formula, space group, functional, density ρ [g/cm3], E_compound − E_competing phases [meV per atom]
TlSbO3, R-3, optB86b-vdW, 6.97, -83